PBEsol predicts that Hf₃VPt₄ (I4mm) has a N(E) within ~0.4 eV of EF of 0.849 states/eV per atom and a maximum phonon frequency at Γ (simulation cell) of 232.5 cm-1. revPBE0 gives ordered Cs₀.₂K₀.₄Rb₀.₄F (C2/m) (-2% uniaxial strain along [001]) a calculated band gap Eg of 8.71 eV. PBEsol gives Zn₂Ga₂O₅ (R3m) (+1.5% biaxial strain in the (10-10) plane) an energy relative to the unstrained structure of 3.365 meV/atom and an average in-plane normal stress (+ tensile, − compressive) of 3.286 GPa. r2SCAN gives La₂Ru₄ZnSn₃ (P-4m2) (on the lattice of La2Ru4ZnGe3) a N(E) within ~0.2 eV of EF of 0.431 states/eV per atom. PBEsol predicts that NaBaSF (P4/nmm) has a static relative permittivity of 11.9. r2SCAN+SOC gives Hf₂InN (P6₃/mmc) a calculated band gap Eg of 0.00 eV. HSE12 gives WV₂Si₆ (C222) a calculated band gap Eg of 0.00 eV. PBEsol gives MoPtAl₂ (P4/mmm) (-2% biaxial strain in the (001) plane) a calculated band gap Eg of 0.00 eV. r2SCAN gives CaAg₃Ga (I4mm) a N(E) within ~0.2 eV of EF of 0.394 states/eV per atom. LDA gives Hf₂N (dihafnium nitride) (R-3m) a volume of 14.6 Å^3/atom. PBEsol gives Rb2ZrI6 (Fm-3m) a volume of 41.6 Å^3/atom. PBEsol predicts that Ba₂Sb₂S₅ (P2₁/c) has a lowest optical-branch frequency at the BZ center (negative for an imaginary mode) of -42.45 cm-1, a ⟨ε∞⟩ of 8.153 and a long-wavelength index of refraction (isotropic average) of 2.855.